Compound; Space group; Case; Theory; V/N [A^3/atom]
CaCsP; P4/nmm, no. 129; at p = 2 GPa; r2SCAN; 32